Calculated properties

crystal & space group & case & theory & remark & result \\
\hline
Cd1 P1 Sb1 Sn1 & I2$_1$2$_1$2$_1$ & hole transport & HSE06 + spin-orbit coupling & - & S (600 K, doping 1e+18 cm⁻³) 272 uV/K; S (600 K, doping 1e+19 cm⁻³) 303 uV/K; S (600 K, doping 1e+20 cm⁻³) 156 uV/K; S (600 K, doping 1e+21 cm⁻³) 66 uV/K \\
Ca1 Sb1 Sr1 & I4/mmm & hole transport & r2SCAN + spin-orbit coupling & The undoped crystal's own electrons and holes change the coefficient by 10 μV/K or more up to 10¹⁸ per cm³ at 300 K, up to 10²⁰ at 600 K and up to 10²¹ at 900 K, and the second set's often at heavier doping and lower temperature too. Those values, of which some even have their sign reversed, hang on the gap, and on giving electrons and holes the same relaxation time. r2SCAN usually makes a gap too narrow. HSE06 gives these bands a gap of 0.59 eV & S (600 K, doping 1e+18 cm⁻³) -225 uV/K; S (600 K, doping 1e+19 cm⁻³) -138 uV/K; S (600 K, doping 1e+20 cm⁻³) 258 uV/K; S (600 K, doping 1e+21 cm⁻³) 118 uV/K \\
Ga2 Ge2 O7 & P2$_1$/c & conduction electrons & HSE06 + spin-orbit coupling & - & S (600 K, doping 1e+18 cm⁻³) -438 uV/K; S (600 K, doping 1e+19 cm⁻³) -245 uV/K; S (600 K, doping 1e+20 cm⁻³) -87 uV/K \\
Sr2ScGaO5 & Ima2 & holes & r2SCAN + spin-orbit coupling & - & S (600 K, doping 1e+18 cm⁻³) 671 uV/K; S (600 K, doping 1e+19 cm⁻³) 474 uV/K; S (600 K, doping 1e+20 cm⁻³) 280 uV/K; S (600 K, doping 1e+21 cm⁻³) 117 uV/K \\